DFT results

PBEsol+D3(BJ) predicts that Bi2Sb2Se3Te3 (Pm) (remark: doubtful: the gap is so narrow that the bands may be inverted) has a hole mass (harmonic mean over directions) of 0.142 m_e. PBEsol predicts that a neutral Si-on-vanadium antisite in cubic trivanadium silicide (32-atom supercell, Si-rich conditions) (remark: doubtful: it includes the strain energy of another functional's geometry) has a defect formation energy of -0.9 eV. SevenNet-0+D3(BJ) (machine-learned potential) predicts that a 2D sheet of WMoSe<sub>4</sub> (tungsten molybdenum selenide) (Pmma, #51) (1-layer-thick film) has a cleavage energy of 0.6 J/m². PBEsol predicts that La<sub>4</sub>O<sub>12</sub>SSe (C2, #5) (remark: doubtful) has a hole mass (harmonic mean over directions) of 3.266 m_e. PBEsol gives BaSr<sub>2</sub>Ti<sub>3</sub>O<sub>9</sub> (barium strontium titanium oxide) (P-3m1, #164) (remark: doubtful: it includes the strain energy of another functional's geometry) an energy of mixing from BaTiO3 and SrTiO3 in the Pm-3m structure of 3.273 meV/atom. PBE0@PBE gives N substituting for O (next to 2 Ga and 2 In) in InGaO3 (R32) (16.7% N) (remark: doubtful) a calculated widest gap near the Fermi level of 2.079 eV. In experiments on undoped InGaO3 (β-Ga2O3 type, C2/m), the band gap is 3.3 eV (approximate). MACE-MPA-0 (machine-learned potential) gives BaThTe<sub>4</sub> (barium thorium telluride) (C2/m, #12) a bulk modulus of 36 GPa. SevenNet-0 (machine-learned potential) gives intermetallic TaNb<sub>3</sub>Mo<sub>2</sub> (P-3m1, #164) a volume of 17 Å³ per atom.